Computed values

1. NbW$_{3}$CN$_{3}$ in Cm: GGA-PBEsol mean distance d$_{avg}$ of the 4 nearest atoms from the Nb site 2.110 Å
2. Ta$_{2}$Be intermetallic in I4/mcm, on the lattice of Ta2Si: GGA-PBEsol mean density of states in a window of roughly ±0.2 eV centred on E$_{F}$ 0.679 states/eV per atom, polarization-averaged intraband plasma energy 4.022 eV, ħω_p,ab 3.788 eV, intraband plasma energy for polarisation parallel to the c axis 4.454 eV, ρ$_{0λ}$ averaged over transport directions 12.16 10⁻¹⁶ Ω m², basal-plane ρλ 13.84 10⁻¹⁶ Ω m²